Computed values

DFT-r2SCAN gives SnSb [#191] an E_form of 0.2 eV/atom.
PBE+D3(BJ) predicts that TaAs2 [I4/mmm] has an E_form of -0.3 eV/atom.
DFT-r2SCAN gives Ni₃Cu₃Sn₂ [#38] (remark: doubtful: it includes the strain energy of another functional's geometry) an E_form of -0.1 eV/atom.
DFT-PBE predicts that TaTi2VSi4 [Pmmm] has an E_form of -0.4 eV/atom.
PBE+D3(BJ) predicts that LiCu₂ [#164] has an E_form of 0.0 eV/atom.
PET-OMat-S (machine-learned potential) predicts that ZrVC₂ [#123] has an E_form of -0.5 eV/atom.
DFT-PBEsol gives CoIr₃Sn₄ [#146] an E_form of -0.1 eV/atom.
DFT-PBE predicts that Li₂Ga₂SiGe₃O₁₂ [#1] has an E_form of -2.0 eV/atom.
DFT (LDA) gives Sn2SiGe3 [Cm] (remark: doubtful: it includes the strain energy of another functional's geometry) an E_form of 0.1 eV/atom.
Experiment gives AlN (hexagonal, P63mc) a formation enthalpy of -318 kJ/mol, or -1.65 eV/atom (298.15 K). PBEsol+D3(BJ) predicts that AlN [#187] (remark: doubtful: it includes the strain energy of another functional's geometry) has an E_form of -0.8 eV/atom.
DFT (LDA) gives W4S5Te3 [Pm] (remark: doubtful: it includes the strain energy of another functional's geometry) an E_form of -0.6 eV/atom.
DFT-PBEsol gives ordered In₀.₅Al₁.₅O₃ [#8] (remark: doubtful: it includes the strain energy of another functional's geometry) an E_form of -2.7 eV/atom.